amorphous Ti$_{0.6}$Nb$_{0.4}$O$_{2.2}$/4H-SiC heterojunction by r²SCAN with hybrid band edges (remark: a learned potential made the glass) => valence band offset (VBO, barrier for holes) 2.191 eV
RhW/amorphous SiO$_{2}$ interface by r²SCAN with HSE06 band edges (remark: a learned potential made the glass; doubtful) => φ$_{Bp}$ 4.876 eV
amorphous B$_{0.5}$Ti$_{0.5}$O$_{1.5}$N$_{0.17}$/4H-SiC heterojunction by r²SCAN with hybrid band edges (remark: a learned potential made the glass) => valence band offset (VBO, barrier for holes) 1.785 eV
crystalline CrPd/amorphous HfSiO$_{4}$ interface, with 4.5 interfacial O atoms per nm² by r²SCAN with HSE06 band edges (remark: a learned potential made the glass; doubtful) => φ$_{Bp}$ 3.415 eV
crystalline MoAlN$_{2}$/amorphous HfO$_{2}$ interface, with 7 interfacial O atoms per nm² by r²SCAN with HSE06 band edges (remark: a learned potential made the glass; doubtful) => φ$_{Bp}$ 4.097 eV
largely disordered BaTi/amorphous Al$_{2}$O$_{3}$ interface, with 7 interfacial O atoms per nm² by r²SCAN with HSE06 band edges (remark: a learned potential made the glass; doubtful) => φ$_{Bp}$ 5.09 eV
Ni$_{3}$Os/amorphous ZrO$_{2}$ interface by r²SCAN with HSE06 band edges (remark: a learned potential made the glass; doubtful) => φ$_{Bp}$ 3.515 eV
largely disordered Hf$_{3}$Ir/amorphous ZrO$_{2}$ interface, with 4.5 interfacial O atoms per nm² by r²SCAN with HSE06 band edges (remark: a learned potential made the glass; doubtful) => φ$_{Bp}$ 4.289 eV